r2SCAN meta-GGA gives Li2RhGe (No. 225) a crystal density of 6.30 g/cm³, a cohesive energy of 3.38 eV/atom and a Fermi-level density of states of 0.36 per eV per atom.